First-principles data

* Pt5Al6 in Immm: HSE06 DOS near E_F (about ±0.4 eV) 0.263 states/eV per atom
* LiHF2 in R-3m, No. 166: LC-ωPBE volume 9 Å³/atom